DFT results

VO (P4/nmm, #129), (001) face, thickness t = 4.5 Å by PBEsol+U -> density of states within about 0.2 eV of the Fermi energy 0.489 states/eV per atom, DOS spin polarization near EF 72.21 %, maximum site-projected spin moment 2.534 μB
Zr8In4Al3Ga (I4/mmm) by DFT (PBEsol) -> V/N 20.0 A^3/atom
Nb2TiVO8 (Cmmm) by DFT (PBEsol) -> magnetic moment 0.21 μ_B/atom
Ni3Pd (R-3m, #166), (10-10) face, thickness t = 4.4 Å by DFT (PBEsol) -> E_surf 2.24 J/m²
In2NiY6 (P-62m, #189), neutral V(Y) defect (14-fold site), 27-atom supercell, elemental reference states by HSE06 hybrid DFT (remark: doubtful: it includes the strain energy of another functional's geometry) -> formation enthalpy 2.06 eV
WSi (P4/nmm, #129) by DFT-LDA -> density of states within about 0.4 eV of the Fermi energy 0.288 states/eV per atom
Zn4ZrHf (F-43m, #216), neutral V(Zr) defect, supercell size: 24 atoms by HSE06 hybrid DFT -> density of states within about 0.4 eV of the Fermi energy 0.600 states/eV per atom
Fe8Zn (I4/mmm) by r²SCAN+rVV10 -> magnetic moment 2.34 μ_B/atom
In3Al2P5 (C2/m) by DFT (PBEsol) -> density of states within about 0.2 eV of the Fermi energy 0.437 states/eV per atom, modulus of rigidity (Hill average) 37.69 GPa, aggregate Young's modulus Y (VRH) 99.47 GPa, ν_VRH 0.319, longitudinal wave speed cL in a polycrystal 5.357 km/s, shear sound speed (polycrystalline) 2.760 km/s
Sn2Pb3Se2Te3 (C2/m, #12) by DFT (PBEsol) -> ΔEf -0.40 eV per atom
Ga4PAs2Sb (P3m1, #156), Sn(Sb) defect (site 1 of 2), substituted fraction x = 1/6 by DFT-LDA (remark: doubtful: it includes the strain energy of another functional's geometry) -> substitutional energy 0.44 eV
Au3Ir2Hf3 (P-62m, #189) by HSE06 hybrid DFT (remark: doubtful) -> density of states within about 0.4 eV of the Fermi energy 0.364 states/eV per atom
SiGe (C2/m, #12), (001) face, H-terminated 20.1 Å slab by r2SCAN meta-GGA (remark: doubtful: the cell's symmetry or starting geometry may have kept it from a lower structure) -> VBM depth below vacuum 4.66 eV
Rh2KP2 (I4/mmm, #139), (101) face, thickness t = 7.4 Å by DFT (PBEsol) -> work function Φ 4.39 eV
AlGa3B11P15 (P1, #1) by r²SCANh -> calculated largest Eg near the Fermi energy 1.121 eV, calculated energy gap between occupied and unoccupied states 1.121 eV
In3GaN2As2 (Cm), neutral In vacancy (next to 1 N), 48-atom cell by DFT (PBEsol) (remark: doubtful) -> M_tot per cell 0.226 μB, maximum site-projected spin moment 0.045 μB
Al2CuPt2MnTi2 (P-4m2, #115), Si(Al) defect, substituted fraction x = 1/8 by HSE06 hybrid DFT -> density of states within about 0.4 eV of the Fermi energy 0.171 states/eV per atom
Ga3P2As (P63mc, #186), neutral V(As) defect, supercell size: 36 atoms by HSE06 hybrid DFT (remark: doubtful) -> calculated largest Eg near the Fermi energy 0.609 eV, M_tot per cell 1 μB
Pt2YSrP2 (P-3m1, #164), (11-20) face, thickness t = 8.2 Å by WC -> work function Φ 3.91 eV
Ru2Ba3O7 (I4/mmm, #139) by DFT (PBEsol) (remark: doubtful) -> modulus of rigidity (Hill average) 49.32 GPa, aggregate Young's modulus Y (VRH) 130.1 GPa, elastic stiffness constant C11 165.3 GPa, elastic stiffness constant C12 61.26 GPa, elastic stiffness constant C13 118.1 GPa, elastic stiffness constant C33 208.2 GPa
Be2MgP2 (P-3m1, #164), neutral V(P) defect, supercell size: 45 atoms by r2SCAN meta-GGA -> average outward breathing displacement of the defect's nearest neighbours 0.003 Å, max. displacement of host atoms 0.137 Å
Fe4Mo (I4/m, #87) by EAM (force field) (remark: without LO-TO splitting) -> highest-frequency Γ mode without LO–TO splitting 286 cm^-1
Fe6Ge2P (P-62m, #189), (10-10) face, thickness t = 5.5 Å by HSE06 hybrid DFT -> density of states within about 0.2 eV of the Fermi energy 0.338 states/eV per atom, DOS spin polarization near EF -22.75 %, maximum site-projected spin moment 3.140 μB
TaNbSi (Fmmm) by PET-MAD-S 1.6 (machine-learned potential) -> modulus of rigidity (Hill average) 108.0 GPa, aggregate Young's modulus Y (VRH) 267.9 GPa, ν_VRH 0.240, longitudinal wave speed cL in a polycrystal 5.526 km/s, shear sound speed (polycrystalline) 3.231 km/s, Debye temperature (elastic) 421.9 K